Simulation summary

## trigonal europium strontium silver arsenide EuSrAg2As2 [P-3m1, #164]
rSCAN results
remark: doubtful: it includes the strain energy of another functional's geometry
formation energy: -0.90 eV per atom